vdW-DF-cx predicts that the (010) surface plane of Ag1 Co2 Cu1 in Cm (d_slab = 7.7 Å) has a magnetic moment of 0.8 μB per atom.

DFT (PBE) predicts that Li3Ca in Pm-3m has a DOS within ~0.4 eV of EF of 0.733 states/eV per atom, an isotropically averaged Drude plasma energy of 5.654 eV and a direction-averaged ρλ of 10.26 10⁻¹⁶ Ω m².

r2SCAN meta-GGA gives Nb1 S6 Sn2 in P-3m1 a DOS within ~0.4 eV of EF of 0.246 states/eV per atom.

BLYP gives Al2 Ga4 In1 N8 Y1 in Cm a cell volume per atom of 13 Å³ per atom.

DFT (PBE) gives manganese ditelluride in Pa-3 a DOS within ~0.4 eV of EF of 0.723 states/eV per atom, a near-EF spin polarization of -22.70 % and a largest on-site spin moment of 3.288 μ_B. In experiments on it, the ordered moment is 5 μB (pyrite, for Mn).

DFT (PBEsol) gives the (100) surface plane of cobalt monophosphide in Pnma (d_slab = 7.5 Å) a surface formation energy of 2.4 J m-2.

optB88-vdW gives In2Al5 in R-3m a DOS within ~0.2 eV of EF of 0.439 states/eV per atom.

r2SCAN meta-GGA gives the (100) surface plane of ordered Sc0.6Al0.4N in C2/m (d_slab = 13.2 Å) a VBM depth below vacuum of 4.1 eV.

SCAN gives the (10-10) surface plane of 3R-CuRhO2 (d_slab = 5.3 Å) a work function φ of 5.1 eV.

PET-OMat-S (machine-learned potential) gives a neutral Zr-on-Sc antisite (Zr(Sc)) (site 3 of 5) in Sc1 Zr1 in P3m1 (40-atom simulation cell, Sc-rich chemical potentials) a defect formation energy of -0.1 eV.

r2SCAN meta-GGA gives a Bi-for-Sn substitution (Bi(Sn)) in S2 Se2 Sn1 Ti1 in P3m1 (1 out of 4) a DOS within ~0.4 eV of EF of 0.198 states/eV per atom.

revPBE predicts that a nanosheet of Al3 B1 N4 has a formation energy of -0.8 eV atom⁻¹.

PBEsol+D3 gives a nanosheet of tolbachite (copper(II) chloride) (2-layer slab) a largest on-site spin moment of 0.486 μ_B.

DFT (PBEsol) gives Br8 Cd1 Na6 in Fm-3m an average high-frequency dielectric constant of 3.059.

PET-OMAD-S (machine-learned potential) gives a neutral Ga monovacancy (V(Ga)) in ordered Mo3Ga0.5Al0.5 in Pm-3 (32-atom simulation cell, with respect to the elemental phases) a defect formation energy of 3.9 eV.

r2SCAN meta-GGA gives a neutral P monovacancy (V(P)) (site 2 of 3) in Al1 As1 Ga1 P1 in Pmm2 (24-site supercell) a theoretical HOMO-LUMO energy gap ΔEHL of 0.000 eV.